Calculated properties

C1 S2 Ta1 V1 in #62 by r2SCAN meta-GGA → spin polarisation of the current, negative for the minority spin 0.00 %, lowest plasma frequency of any direction 0.43 eV, highest plasma frequency of any direction 2.68 eV, resistivity times mean free path 45.6 10⁻¹⁶ Ω m², resistivity times mean free path, along the best axis 23.5 10⁻¹⁶ Ω m², resistivity times mean free path, along the worst axis 876.1 10⁻¹⁶ Ω m²